Computed values

According to HSE12+SOC, CaI3In [#63] has a computed E_gap of 3.76 eV. At the HSE level, SrZrO3 [R-3c] (remark: doubtful) shows a computed E_gap of 5.28 eV. According to DSH, Ca3Tl3SeS2Cl3 [Cm] has a computed E_gap of 3.95 eV. At the r²SCAN level, stannite-type Cu2GeHgS4 (under +2.25% shear between [001] and [110]) shows a computed E_gap of 0.29 eV. In experiments on unstrained Cu2GeHgS4 (high-temperature orthorhombic, Pmn21), the band gap is 1.6 eV.